* RhV₆Ge (Pm-3): r²SCAN shear modulus 99.4 GPa, Young's modulus 258 GPa, Poisson ratio 0.30, density 7.49 g/cm³, hydrostatic bulk modulus 213 GPa, universal anisotropy index 0.13
* Rh₂SrH₇ (Cmmm): r²SCAN states at the Fermi level per eV per atom of its element (Sr 4d) 0.073, states at the Fermi level per eV per atom of its element (Rh 4d) 0.22, states at the Fermi level per eV per atom of its element (H 1s) 0.029
* CaPd2In2 (P21/m): r²SCAN permittivity at 633 nm (ε1) -6.9, permittivity at 633 nm (ε2) 13
* RhYCaGe₂ (C2/m): r²SCAN permittivity at 633 nm (ε1) 5.3, permittivity at 633 nm (ε2) 17
* H₆O₂LiTiF₆ (C2/m): r2SCAN+U+rVV10 magnetisation 0.079 T
* PaHfMoO6 (P-31c): r2SCAN+U field gradient Vzz (Hf) 20.8 ×10²¹ V/m², field gradient's asymmetry (Hf) 0.00, quadrupole coupling size (Hf) 1696 MHz, highest NQR line (Hf) 363 MHz, field gradient Vzz (Mo) 1.84 ×10²¹ V/m², field gradient's asymmetry (Mo) 0.00
* ScYSb (P4/nmm): r²SCAN resistivity times mean free path along worst axis 57.8 ×10⁻¹⁶ Ω m², spin polarisation of current 3 %
* VHf₃Te₈ (R-3m): r2SCAN+rVV10 mean Bader basin volume (Hf) 14.7 Å³, mean Bader basin volume (V) 12.2 Å³, mean Bader basin volume (Te) 38.8 Å³
* defect chalcopyrite Al₂HgSe₄: r2SCAN shifted to the HSE06 gap calculated onset above band gap 0.04 eV, onset of direct absorption at 10 per μm 3.16 eV, direct absorption at 589 nm 0.00 per μm, efficiency of an ideal solar cell 0.5 μm thick by direct absorption 13.1 %
* C2H6Se2 (Fdd2): r2SCAN+rVV10 shifted to the HSE06 gap refractive index at long wavelengths 1.92, electronic permittivity 3.68, refractive index at 589 nm 2.00, birefringence at long wavelengths 0.386, birefringence at 589 nm 0.499, Abbe number 13
* KPaUO6 (Imma): r²SCAN formation energy -3.28 eV per atom
* CdCu₂Nd₂ (Cmmm): r²SCAN plasma frequency 3.86 eV, rms Fermi velocity 4.14 ×10⁵ m/s, resistivity times mean free path 14.9 ×10⁻¹⁶ Ω m², lowest plasma frequency 3.20 eV, highest plasma frequency 4.36 eV, resistivity times mean free path along best axis 12.3 ×10⁻¹⁶ Ω m²
* HoDy₂Rb₃S₆ (C2/m): r2SCAN+rVV10 nearest neighbours (Ho–S) 2.75 Å, nearest neighbours (Dy–S) 2.76 Å, nearest neighbours (Rb–S) 3.29 Å
* AuLa₆Se₅ (C2/m): r2SCAN+rVV10 states at the Fermi level per eV per atom of its element (La 5d) 0.73, states at the Fermi level per eV per atom of its element (La 4f) 0.12, states at the Fermi level per eV per atom of its element (Au 5d) 0.046, states at the Fermi level per eV per atom of its element (Se 4p) 0.071
* Ta₃Pb₂RbO₁₀ (P4/mmm): r2SCAN shifted to the HSE06 gap refractive index at 589 nm (across c) 2.19, refractive index at 589 nm (along c) 2.20
* Mg4PdSn2 (Cmmm): r²SCAN permittivity at 633 nm (ε1) -2.8, permittivity at 633 nm (ε2) 17